Computed values

- Ag3V(SO4)3 (space group P-1): DFT (r2SCAN) (remark: the magnetic order is undecided) net spin moment 0.1 μB/atom
- Cs2Au2SnS4 (space group Fddd): r2SCAN+rVV10 net spin moment 0.0 μB/atom
- Hf4SiN2 (space group Cmcm): DFT (r2SCAN) net spin moment 0.0 μB/atom
- α-quartz SiO2 (space group P3221): DFT (r2SCAN) net spin moment 0.0 μB/atom
- Y16MnGa15O48 (space group P-1): r2SCANh (remark: the magnetic order is undecided) net spin moment 0.1 μB/atom
- Y3Pd8Si8 (space group P4/mmm): DFT (r2SCAN) net spin moment 0.0 μB/atom
- BeGaAsTe (space group R3m): r2SCAN+rVV10 net spin moment 0.0 μB/atom
- KDyP2O7·2H2O (space group P21/c): DFT (r2SCAN) (remark: 4f moments left out) net spin moment 0.0 μB/atom
- In3Sb4Se3 (space group P-3m1): DFT (r2SCAN) net spin moment 0.0 μB/atom
- Pr3RhTe4 (space group Cc): r2SCAN+rVV10 (remark: 4f moments left out) net spin moment 0.0 μB/atom
- Sr4InO5 (space group I4): DFT (r2SCAN) net spin moment 0.0 μB/atom
- KSn2I4Br (space group I4/mcm): DFT (r2SCAN) net spin moment 0.0 μB/atom
- K3Co5O10 (space group C2221): r2SCAN+U+rVV10 net spin moment 0.0 μB/atom
- Rh5Cu3Ga11 (space group R3m): DFT (r2SCAN) net spin moment 0.0 μB/atom
- Ta5N6 (space group P6322): DFT (r2SCAN) net spin moment 0.0 μB/atom
- La5Al3Ti3O18 (space group P-1): DFT (r2SCAN) net spin moment 0.0 μB/atom
- CsSi25As3 (space group P3m1): DFT (r2SCAN) net spin moment 0.0 μB/atom
- Zn15Ge (space group P-6m2): r2SCAN+rVV10 net spin moment 0.0 μB/atom
- PbMn8Si15O40 (space group P-1): r2SCAN+U (remark: the magnetic order is undecided) net spin moment 0.0 μB/atom
- Ni3Ge2 (space group Pmma): DFT (PBEsol) net spin moment 0.0 μB/atom
- LiGdMg2(BF4)8 (space group P-1): r2SCAN+rVV10 (remark: the magnetic order is undecided) net spin moment 0.2 μB/atom
- Sr4Ca6(O2)(PO4)6 (space group P-1): DFT (r2SCAN) net spin moment 0.0 μB/atom
- Mg11Zn4CrS16 (space group I4/mmm): DFT (r2SCAN) (remark: the magnetic order is undecided) net spin moment 0.1 μB/atom
- Ca8Ge15RuO40 (space group Pm): r2SCANh (remark: the magnetic order is undecided) net spin moment 0.0 μB/atom
- VCoRu3Al3 (space group R-3m): DFT (r2SCAN) net spin moment 0.0 μB/atom
- CuAl2SiO6 (space group P1): r2SCAN+U (remark: the magnetic order is undecided) net spin moment 0.1 μB/atom
- RbBiO2 (space group C2/c): DFT (r2SCAN) net spin moment 0.0 μB/atom
- Fe16Ag2Ga5Te4 (space group P4/mmm): DFT (r2SCAN) net spin moment 0.0 μB/atom
- Ca7H12Cl2 (space group P-6): DFT (r2SCAN) net spin moment 0.0 μB/atom
- KSr2ZrCu3Zn (space group P3m1): r2SCAN+rVV10 net spin moment 0.0 μB/atom
- Pt2NiAl (space group I4/mmm): DFT (r2SCAN) (remark: the magnetic order is undecided) net spin moment 0.2 μB/atom
- Zr2CdO (space group P63/mmc): DFT (r2SCAN) net spin moment 0.0 μB/atom